DFT results

At the DFT-r2SCAN level, rhombohedral Al2 As1 Sb1 (R3m, rhombohedral) shows a bulk modulus of 64 GPa.

According to DFT (LDA), Mg2Cd2SeTe3 (Amm2) has an electron effective mass of 0.12 electron masses.

According to DFT-HSE06, orthorhombic Si3 Sn1 (Pmmn, orthorhombic) (-2.25% (010) biaxial strain, out-of-plane dimension fixed) (remark: without LO-TO splitting) has a highest zone-center phonon of 528 cm⁻¹.

According to DFT-r2SCAN, Mg3ZnO4 (P-6m2) (+1.5% biaxial strain in the (0001) plane) has a calculated band gap of 2.9 eV.

At the DFT-r2SCAN level, trigonal Cd1 Pb2 Se2 Te1 (P3m1, trigonal) shows a hole mass (harmonic mean over directions) of 0.461 m_e.

According to MACE-MPA-0 (machine-learned potential), rhombohedral Al4 As2 In1 N3 (R3m, rhombohedral) has a lowest optical phonon at the zone centre (negative if imaginary) of 45.47 cm⁻¹.

According to DFT-PBEsol, cubic Ru3 Ti1 (Pm-3m, cubic) (same cell size and shape as TiCo3) (remark: without LO-TO splitting) has a highest zone-center phonon of 378 cm⁻¹.

According to HLE17, cubic Ba2 Hf1 O6 Pd1 (Fm-3m, cubic) (remark: doubtful) has a hole mass (harmonic mean over directions) of 3.682 m_e.